DFT results

formula	symmetry	case	functional	binding energy from the valence band top [eV]
MnInO3	P6_3/mmc, No. 194	O 1s core electrons	r²SCAN+U	529.24
Bi4Ge3O12	I-43d, No. 220	Bi 4f7/2 core electrons	HSE06	155.37